Computed values

formula; case; method; remark; result
Mg at the (112̄3)[11̄00] symmetric tilt boundary in hexagonal close-packed Ru; boundary loaded with 1.21 solute atoms per nm²; RPBE; the same calculation in r2SCAN missed its lab check; ΔE_seg of the lowest-energy segregation site vs. the most stable bulk Ru site (negative = favourable) -1.23 eV
germanium interfacial diffusion at the coincidence-lattice interface of Ru(0001) against Ti-terminated TiN(111); 16:13 heterointerface supercell, azimuthal angle 13.9°, misfit strain of 0.3% and 0.3% accommodated in TiN; DFT (PBEsol); "the same calculation in r2SCAN missed its lab check; an idealized interface"; segregation energy from the energetically most favorable site in bulk ruthenium (negative if exothermic) -0.72 eV